Calculated properties

crystal & space group & system & theory & remark & result \\
\hline
Rh (rhodium metal) & No. 225 & freestanding 0.44 nm (111) film, 2 atomic layers & r²SCAN & the relaxation wasn't fully converged; magnetic here, unlike the bulk, perhaps spuriously; its moments are unsure; another spin state competes & largest atomic magnetic moment 0.06 μB; net sum of the atomic magnetic moments (per 2-atom cell) 0.12 μB \\
RuSi (ruthenium monosilicide) & No. 221 & freestanding 1.02 nm (100) film, 7 atomic layers, both faces Si-terminated & PBEsol on rescaled r²SCAN geometries & functionals differ widely on its moments & largest atomic magnetic moment 0.00 μB \\
Al & Fm-3m & cleavage through a sheet of V on Al sites in the (111) plane, 3.63 V per nm² or 1 per 4 primitive cells of the plane, neutral cell, cut between atomic planes 2.30 Å apart & r²SCAN & - & largest atomic magnetic moment (at a rigid opening of 0.25 Å) 1.64 μB; largest atomic magnetic moment (at a rigid opening of 0.45 Å) 1.71 μB; largest atomic magnetic moment (at a rigid opening of 0.51 Å) 1.73 μB; largest atomic magnetic moment (at a rigid opening of 0.65 Å) 1.77 μB; largest atomic magnetic moment (at a rigid opening of 0.9 Å) 1.82 μB; largest atomic magnetic moment (at a rigid opening of 1.4 Å) 1.88 μB \\
WSi$_2$ (tungsten disilicide) & No. 139 & freestanding 0.68 nm (110) film, 3 atomic layers, with 5.6 F atoms/nm² adsorbed in an ordered layer on the top face & RPBE on rescaled r²SCAN geometries & - & largest atomic magnetic moment 0.26 μB; lowest atomic magnetic moment (negative if opposed to the largest) 0.00 μB; net sum of the atomic magnetic moments (per 10-atom cell) 0.43 μB \\
Co (cobalt) & No. 194 & cleavage along a (0001) plane doped with Nb at Co sites, 4.78 Nb per nm² or 1 per 4 primitive cells of the plane, neutral cell, cut between atomic planes 1.98 Å apart & GGA-PBEsol & - & largest atomic magnetic moment (at a rigid opening of 2.2 Å) 1.80 μB; largest atomic magnetic moment (rigidly separated, far apart) 1.79 μB \\
RuAl (ruthenium aluminide) & No. 221 & freestanding NW (wire axis ∥ [110], D = 1.52 nm), 58 atoms per repeat, as Al29Ru29 & PBEsol on rescaled r²SCAN geometries & functionals differ widely on its moments & largest atomic magnetic moment 0.27 μB; lowest atomic magnetic moment (negative if opposed to the largest) -0.02 μB; net sum of the atomic magnetic moments (per 58-atom cell) 1.38 μB \\
CoAl (cobalt aluminide) & No. 221 & freestanding 0.4 nm (110) film, 2 atomic layers & GGA-PBEsol & functionals differ widely on its moments & largest atomic magnetic moment 0.53 μB; lowest atomic magnetic moment (negative if opposed to the largest) -0.01 μB; net sum of the atomic magnetic moments (per 4-atom cell) 1.04 μB \\
NbAs (niobium arsenide) & No. 109 & freestanding 1.77 nm (001) film, 12 atomic layers, unlike faces with the top one Nb-terminated, with 8.3 H atoms/nm² adsorbed in an ordered layer on the top face & RPBE on rescaled r²SCAN geometries & functionals differ widely on its moments & largest atomic magnetic moment 0.00 μB \\
W (tungsten) & No. 229 & freestanding NW (wire axis ∥ [110], D = 0.8 nm), 14 atoms per repeat & PBEsol on rescaled r²SCAN geometries & functionals differ widely on its moments & largest atomic magnetic moment 0.00 μB \\
Ta (tantalum metal) & No. 229 & freestanding 0.67 nm (111) film, 7 atomic layers & PBEsol on rescaled r²SCAN geometries & functionals differ widely on its moments & largest atomic magnetic moment 0.00 μB \\
TaN (tantalum mononitride) & No. 187 & freestanding NW (wire axis ∥ [0001], D = 0.62 nm), 8 atoms per repeat, as Ta4N4 & PBEsol on rescaled r²SCAN geometries & partly reconstructed from the ideal cut & largest atomic magnetic moment 0.23 μB; lowest atomic magnetic moment (negative if opposed to the largest) -0.23 μB; net sum of the atomic magnetic moments (per 8-atom cell) 0.00 μB \\
Al$_3$Sc (scandium trialuminide) & No. 221 & freestanding NW (wire axis ∥ [111], D = 0.46 nm), 7 atoms per repeat, as Al5Sc2 & PBEsol on rescaled r²SCAN geometries & partly reconstructed from the ideal cut; its moments gain little, and may vanish with more k-points & largest atomic magnetic moment 0.00 μB \\
WC (tungsten carbide) & No. 187 & freestanding NW (wire axis ∥ [10$\bar{1}$0], D = 0.83 nm), 26 atoms per repeat, as W13C13 & r²SCAN & magnetic here, unlike the bulk, perhaps spuriously; another spin state competes & largest atomic magnetic moment 0.17 μB; lowest atomic magnetic moment (negative if opposed to the largest) -0.03 μB; net sum of the atomic magnetic moments (per 26-atom cell) 0.40 μB \\
TiSi$_2$ (titanium disilicide) & No. 70 & freestanding NW (wire axis ∥ [010], D = 0.81 nm), with a the shortest axis and c the longest, 30 atoms per repeat, as Ti10Si20 & RPBE on rescaled r²SCAN geometries & partly reconstructed from the ideal cut; functionals differ widely on its moments & largest atomic magnetic moment 0.39 μB; lowest atomic magnetic moment (negative if opposed to the largest) 0.00 μB; net sum of the atomic magnetic moments (per 30-atom cell) 1.12 μB \\
Pt & Fm-3m & free-standing 0.64 nm diameter [110] nanowire, 6 atoms per repeat & GGA-PBEsol & - & largest atomic magnetic moment 0.39 μB; lowest atomic magnetic moment (negative if opposed to the largest) 0.33 μB; net sum of the atomic magnetic moments (per 6-atom cell) 2.22 μB \\
Os (osmium) & No. 194 & freestanding NW (wire axis ∥ [0001], D = 0.46 nm), 5 atoms per repeat & RPBE on rescaled r²SCAN geometries & the relaxation wasn't fully converged; functionals differ widely on its moments & largest atomic magnetic moment 0.57 μB; lowest atomic magnetic moment (negative if opposed to the largest) -0.04 μB; net sum of the atomic magnetic moments (per 5-atom cell) 0.63 μB \\